Calculated properties

compound & symmetry & case & theory & remark & electron band mass [mₑ] \\
\hline
thortveitite-type magnesium diarsenate & - & - & PBEsol & - & 0.40 \\
GaB₃N₂P₂ & #25 & - & PBEsol+D3(BJ) & - & 0.44 \\
beta-Cu2HgI4 & I-42m & - & PBEsol & - & 0.16 \\
PbBaCs₂I₆ & #123 & - & PBE+D3 & - & 0.22 \\
Mg₂PI & #160 & - & PBE+D3(BJ) & - & 0.19 \\
α-bismuth trioxide & - & -3% equibiaxial strain in (010) & AM05 & - & 0.52 \\
Al₂BiLaO₆ & #132 & - & vdW-DF-cx & - & 0.48 \\
TiSnI₈ & #3 & - & PBE+D3(BJ) & doubtful & 1.09 \\
ScBi2FeO6 & R3 & - & LAK & not the ground state; doubtful & 3.92 \\
Ti₃ZrO₈ & #10 & +3% equibiaxial strain in (100) & PBE & - & 1.01 \\
Ti₂PbSrO₆ & #121 & - & PBE & doubtful & 0.63 \\
Cu2InGaS4 & I-4 & - & PBEsol & - & 0.08 \\
Sc₂Ge₂Te₅ & #164 & under an applied pressure of 2 GPa & rev-vdW-DF2 & - & 0.46 \\
TlInCs₂H₆ & #225 & - & r2SCAN & - & 0.41 \\
Al₃GaPAs₃ & #8 & -0.8% uniaxial strain parallel to [010] & WC & doubtful & 0.33 \\
FeCrO₃ & #155 & - & PBE & - & 2.84 \\